{"formula": "Sr2PbO4-type cadmium stannate", "case": "shear strain of +2.4% between the [001] and [010] directions", "xc": "CHGNet 0.3.0+D3(BJ) (machine-learned potential)", "remark": "without LO-TO splitting", "ω_max(Γ) [cm⁻¹]": 540}
{"formula": "ordered Mg0.2Cd0.4Hg0.4Te", "sg": "R3m", "case": "-1% isotropic strain within the (0001) plane", "xc": "DFT (r2SCAN)", "mean atomic volume [Å³/atom]": 34.6}